{"compound": "Sr6CuN", "space_group": "C2/m", "system": "same cell size and shape as Sr6AuN", "method": "r2SCAN", "mean distance to the closest neighbouring atom [Å]": 2.707, "mean Cu-site bond distance (CN = 6) [Å]": 3.102}
{"compound": "ordered CuAl0.5In0.5W2O8", "space_group": "C2", "method": "PET-MAD-S 1.6 (machine-learned potential)", "V/N [Å³ per atom]": 11}
{"compound": "Ba3Ag2Cd2As4", "space_group": "P-3m1", "method": "HSE06", "incompressibility [GPa]": 49}
{"compound": "Ni3N", "space_group": "P6322", "system": "+1.2% biaxial strain in the (10-10) plane", "method": "r2SCAN", "V/N [Å³ per atom]": 10}
{"compound": "ordered AgCa0.5Sr0.5Cl3", "space_group": "R3", "method": "DD-RSH-CAM", "theoretical lowest direct bandgap [eV]": 6.150}
{"compound": "ordered Ge0.25Si0.75", "space_group": "P3m1", "method": "PET-MAD-S 1.6 (machine-learned potential)", "V/N [Å³ per atom]": 21}
{"compound": "Pd2InSn", "space_group": "P4/mmm", "method": "r2SCAN", "ρ × λ parallel to the c axis [10⁻¹⁶ Ω m²]": 12.92}
{"compound": "SrRhCl6", "space_group": "R-3m", "method": "PBEsol", "remark": "without LO-TO splitting", "highest-frequency Γ mode without LO–TO splitting [cm^-1]": 339}
{"compound": "fluorite-type SrCl2", "system": "uniaxial strain ε = -2.4% along [110]", "method": "MACE-MPA-0+D3(BJ) (machine-learned potential)", "lowest zone-center optical phonon frequency (negative if imaginary) [cm^-1]": 129.3}
{"compound": "BaAg2SnTe4", "space_group": "I222", "method": "HSE06", "remark": "without LO-TO splitting", "highest-frequency Γ mode without LO–TO splitting [cm^-1]": 191}
{"compound": "Hf2ZrAgN", "space_group": "P4/mmm", "method": "r2SCAN+SOC", "electronic density of states near the Fermi level (within about 0.2 eV) [states/eV per atom]": 0.445}
{"compound": "HfPb2", "space_group": "Cmcm", "method": "r2SCAN", "lowest zone-center optical phonon frequency (negative if imaginary) [cm^-1]": 38.85}
{"compound": "NaTaF6", "space_group": "Fm-3m", "method": "r2SCAN", "remark": "without LO-TO splitting", "highest-frequency Γ mode without LO–TO splitting [cm^-1]": 705}
{"compound": "Ba3LaY3O9", "space_group": "R3", "method": "HSE06", "theoretical band gap [eV]": 4.9}
{"compound": "Ba2NiPdO6", "space_group": "P-3m1", "method": "r2SCAN+rVV10", "heat of formation [eV atom⁻¹]": -1.9}
{"compound": "ordered BaGa1.5Al0.5", "space_group": "Cm", "method": "r2SCAN", "electronic density of states near the Fermi level (within about 0.2 eV) [states/eV per atom]": 0.439}